1. Au₃ScO₆ (P1̄), V_Sc center: DFT-HSE06 (remark: further charges may be stable) trap level Et − Ev (+/0) 0.61 eV, trap depth Ec − Et (+/0) 1.93 eV, trap level Et − Ev (0/-) 0.67 eV, trap depth Ec − Et (0/-) 1.86 eV, trap level Et − Ev (-/2-) 1.25 eV, trap depth Ec − Et (-/2-) 1.29 eV
2. distorted perovskite calcium hafnium sulfide, Al_Hf center: r²SCAN with HSE06 band edges (remark: further charges may be stable) trap level Et − Ev (3+/-) 0.51 eV, trap depth Ec − Et (3+/-) 1.83 eV
3. BaGa₂Se₄ (Cccm), Ga_Se center, Wyckoff position 8k (0.25, 0.25, 0.16): r²SCAN+rVV10 with HSE06 band edges (remark: further charges may be stable) trap level Et − Ev (0/-) 2.08 eV, trap depth Ec − Et (0/-) 0.73 eV
4. Li₄Ca₂MgSi₂N₆ (C2/m), Hᵢ center: DFT-HSE06 trap level Et − Ev (+/-) 2.98 eV, trap depth Ec − Et (+/-) 1.61 eV
5. BaSi(PO4)2 (C2/m), Pr on Ba's site: DFT-HSE06 (remark: 4f levels left out) trap level Et − Ev (+/0) 5.39 eV, trap depth Ec − Et (+/0) 2.00 eV, trap level Et − Ev (0/-) 6.26 eV, trap depth Ec − Et (0/-) 1.14 eV, trap level Et − Ev (-/2-) 6.64 eV, trap depth Ec − Et (-/2-) 0.75 eV
6. beta-strontium aluminate (P6₃), F_O center, 6c (0.09, 0.37, 0.51): r²SCAN with HSE06 band edges trap level Et − Ev (+/-) 4.96 eV, trap depth Ec − Et (+/-) 0.87 eV
7. 4H-silicon carbide, Sc_Si-Hᵢ associate: DFT-HSE06 (remark: at or just beyond a band edge in HSE06) trap level Et − Ev (+/0) -0.06 eV, trap depth Ec − Et (+/0) 3.20 eV
8. melilite-type barium magnesium disilicate, Al_Mg center: DFT-HSE06 trap level Et − Ev (+/0) 5.89 eV, trap depth Ec − Et (+/0) 0.38 eV, trap level Et − Ev (0/-) 5.96 eV, trap depth Ec − Et (0/-) 0.31 eV
9. B3 beryllium telluride, N_Te center: DFT-HSE06 trap level Et − Ev (0/-) 0.13 eV, trap depth Ec − Et (0/-) 2.57 eV
10. CdSbS₂Cl (Pnma), Fe_Sb center: DD-RSH-CAM trap level Et − Ev (0/-) 0.88 eV, trap depth Ec − Et (0/-) 1.77 eV
11. γ-lithium metaborate, Ge_B center: r²SCAN with HSE06 band edges (remark: further charges may be stable) trap level Et − Ev (+/-) 5.94 eV, trap depth Ec − Et (+/-) 3.27 eV, trap level Et − Ev (-/2-) 8.56 eV, trap depth Ec − Et (-/2-) 0.66 eV, trap level Et − Ev (2-/3-) 8.85 eV, trap depth Ec − Et (2-/3-) 0.36 eV
12. Mg₃TeSe₂ (Cc), Br_Se center, site at 0.39 0.25 0.63, multiplicity 4, Wyckoff letter a: r²SCAN+rVV10 with HSE06 band edges trap level Et − Ev (+/0) 3.18 eV, trap depth Ec − Et (+/0) 0.06 eV
13. Na₂Cu₄S₃ (C2/m), Hᵢ center: r²SCAN with HSE06 band edges trap level Et − Ev (+/-) 0.23 eV, trap depth Ec − Et (+/-) 0.55 eV
14. sanbornite (barium disilicate), As_Si center: DFT-HSE06 trap level Et − Ev (+/-) 3.73 eV, trap depth Ec − Et (+/-) 2.88 eV
15. Ca₈AsP₃I₄ (R3̄m), O_As center: DFT-HSE06 (remark: further charges may be stable) trap level Et − Ev (+/0) 2.21 eV, trap depth Ec − Et (+/0) 0.06 eV
16. alpha-AlF3 (R-3c), interstitial Fe: DFT-HSE06 trap level Et − Ev (3+/2+) 1.56 eV, trap depth Ec − Et (3+/2+) 8.96 eV, trap level Et − Ev (2+/+) 6.20 eV, trap depth Ec − Et (2+/+) 4.33 eV, trap level Et − Ev (+/-) 9.04 eV, trap depth Ec − Et (+/-) 1.48 eV
17. LiTlHPO₃ (C2), V_Li center: DD-RSH-CAM (remark: further charges may be stable) trap level Et − Ev (0/-) 1.72 eV, trap depth Ec − Et (0/-) 4.63 eV, trap level Et − Ev (-/2-) 5.83 eV, trap depth Ec − Et (-/2-) 0.52 eV, trap level Et − Ev (2-/3-) 6.22 eV, trap depth Ec − Et (2-/3-) 0.13 eV
18. bixbyite In2O3 (Ia-3), P on In's site, site 24d at 0.28 0 0.25: DFT-HSE06 (remark: further charges may be stable) trap level Et − Ev (2+/+) 2.50 eV, trap depth Ec − Et (2+/+) 0.10 eV, trap level Et − Ev (+/0) 2.57 eV, trap depth Ec − Et (+/0) 0.03 eV
19. zinc-blende gallium arsenide, Ga_As-Ga_As associate: DFT-r2SCAN trap level Et − Ev (+/0) -0.06 eV, trap level Et − Ev (0/-) 0.22 eV, trap level Et − Ev (-/2-) 0.42 eV
20. monoclinic hafnium oxide, P_Hf center: DFT-HSE06 trap level Et − Ev (+/-) 3.11 eV, trap depth Ec − Et (+/-) 2.60 eV
21. Ca₅MgTe₆ (C2/m), Hᵢ center: DD-RSH-CAM trap level Et − Ev (+/-) 1.31 eV, trap depth Ec − Et (+/-) 1.47 eV
22. PdGeO4 (C2/m), Pd vacancy: DFT-HSE06 trap level Et − Ev (+/0) 1.29 eV, trap depth Ec − Et (+/0) 1.82 eV, trap level Et − Ev (0/2-) 2.53 eV, trap depth Ec − Et (0/2-) 0.58 eV
23. CdGaAsS (R3m), F on S's site: r²SCAN with HSE06 band edges trap level Et − Ev (+/-) 1.24 eV, trap depth Ec − Et (+/-) 0.15 eV
24. alpha-silver gallium oxide, Agᵢ center: DFT-HSE06 trap level Et − Ev (+/0) 1.98 eV, trap depth Ec − Et (+/0) 0.04 eV